First-principles data

## a-InGaO (In:Ga = 1:5), H atom (of a hydroxyl; nearest O at 0.979 and 1.77 Å; its O has Ga at 2.02 Å (which has 5 O), In at 2.11 Å (5 O)) at interstitial H (charge -1; as a hydroxyl; nearest metals Ga at 2.4 Å, Ga at 2.5 Å, In at 2.6 Å, Ga at 3.0 Å and Ga at 3.1 Å)
r²SCAN results
remark: such values missed their lab check, which had only other elements; a learned potential made the glass; metals trap two of the electrons, and in HSE06 such forms are almost never as stable as charge +1
C_Q(²H): 0.245 MHz
EFG asymmetry parameter η: 0.09

## amorphous In-Ga-Zn oxide (In:Ga:Zn = 2:1:1), H atom (neighbours Ga at 1.61 Å (which has 5 O); nearest O at 2.53 and 2.60 Å) at interstitial H (charge -1; as H on metal; nearest metals Ga at 1.6 Å, In at 2.6 Å, Ga at 2.7 Å, Zn at 2.7 Å and Ga at 2.8 Å)
LAK on r²SCAN geometries results
remark: such values missed their lab check, which had only other elements; a learned potential made the glass; usually not the lowest form at this charge
C_Q(²H): 0.060 MHz
EFG asymmetry parameter η: 0.09

## amorphous Ga-Zn oxide (Ga:Zn = 1:2), H atom (neighbours Zn at 1.64 Å (which has 4 O), Zn at 1.66 Å (3 O); nearest O at 2.58 and 2.62 Å) at interstitial H (charge -1; as H on metal; nearest metals Zn at 1.6 Å, Zn at 1.7 Å, Zn at 2.3 Å, Zn at 2.5 Å and Ga at 2.9 Å)
r²SCAN results
remark: such values missed their lab check, which had only other elements; a learned potential made the glass; usually not the lowest form at this charge
C_Q(²H): 0.073 MHz
EFG asymmetry parameter η: 0.32

## a-GaZnO (Ga:Zn = 1:1), H atom (neighbours Ga at 1.57 Å (which has 3 O), Ga at 1.85 Å (3 O); nearest O at 2.51 and 2.72 Å; H at 2.08 Å) at an O vacancy holding two H (charge 0; as two H on metals; the missing O was bonded to 2 Ga and 1 Zn; nearest metals Ga at 1.7 Å, Ga at 2.0 Å, Zn at 2.4 Å, Zn at 3.0 Å and Zn at 3.3 Å)
HSE06 on r²SCAN geometries results
remark: such values missed their lab check, which had only other elements; a learned potential made the glass
C_Q(²H): 0.103 MHz
EFG asymmetry parameter η: 0.06

## amorphous In-Zn oxide (In:Zn = 2:1), H atom (of a hydroxyl; nearest O at 0.976 and 1.81 Å; its O has Zn at 1.91 Å (which has 4 O), In at 2.30 Å (6 O)) at interstitial H (charge +1; as a hydroxyl; nearest metals Zn at 2.4 Å, In at 2.6 Å, In at 2.8 Å, In at 2.9 Å and In at 3.0 Å)
HSE06 on r²SCAN geometries results
remark: such values missed their lab check, which had only other elements; a learned potential made the glass; the structure isn't a minimum in HSE06
C_Q(²H): 0.256 MHz
EFG asymmetry parameter η: 0.09

## a-GaZnO (Ga:Zn = 1:5), H atom (neighbours Zn at 1.68 Å (which has 4 O), Zn at 1.78 Å (4 O); nearest O at 2.67 and 2.86 Å) at interstitial H (charge -1; as H on metal; nearest metals Zn at 1.7 Å, Zn at 1.8 Å, Zn at 2.8 Å, Zn at 3.3 Å and Zn at 3.4 Å)
LAK on r²SCAN geometries results
remark: such values missed their lab check, which had only other elements; a learned potential made the glass; usually not the lowest form at this charge; the sign means little, as η is near 1
C_Q(²H): -0.037 MHz
EFG asymmetry parameter η: 0.94

## amorphous In-Ga-Zn oxide (In:Ga:Zn = 1:1:2), H atom (neighbours Zn at 1.61 Å (which has 3 O), Zn at 1.68 Å (3 O), In at 2.44 Å (4 O); nearest O at 2.87 and 2.92 Å) at an O vacancy holding two H (charge 0; as two H on metals; the missing O was bonded to 1 In, 1 Ga and 2 Zn; nearest metals In at 2.1 Å, Zn at 2.1 Å, Zn at 2.1 Å, Ga at 2.5 Å and Zn at 3.4 Å)
LAK on r²SCAN geometries results
remark: such values missed their lab check, which had only other elements; a learned potential made the glass; the sign means little, as η is near 1
C_Q(²H): 0.057 MHz
EFG asymmetry parameter η: 0.91

## InGaZnO4 in a low-density amorphous state at 5.24 g/cm³, H atom (neighbours Zn at 1.62 Å (which has 2 O), Zn at 1.69 Å (3 O); nearest O at 2.60 and 2.69 Å) at an O vacancy with one H 2.4 Å away (charge -1; as H on metal; the missing O was bonded to 1 Ga and 2 Zn; the metals nearest to the vacant site are Zn at 1.5 Å, Ga at 1.6 Å, Zn at 1.6 Å, Zn at 3.5 Å and Ga at 3.6 Å)
LAK on r²SCAN geometries results
remark: such values missed their lab check, which had only other elements; a learned potential made the glass; metals trap two of the electrons, and in HSE06 such forms are almost never as stable as charge +1
C_Q(²H): 0.081 MHz
EFG asymmetry parameter η: 0.17